InGaZnO4 quenched into the amorphous state at 270 K ps⁻¹, O atom (bonded to 1 In and 2 Ga; to 1 In, 2 Ga and 1 Zn without the defect; 1.71 Å from the defect) at interstitial H (charge -1; as a hydroxyl; nearest metals Zn at 2.1 Å, Ga at 2.3 Å, Ga at 2.5 Å, In at 2.9 Å and In at 3.2 Å); HSE06 on r²SCAN geometries (remark: such values missed their lab check; a learned potential made the glass; metals trap two of the electrons, and in HSE06 such forms are almost never as stable as charge +1; includes a lasting rearrangement of the glass; the sign means little, as η is near 1); ¹⁷O NMR quadrupolar coupling parameter C_Q -3.95 MHz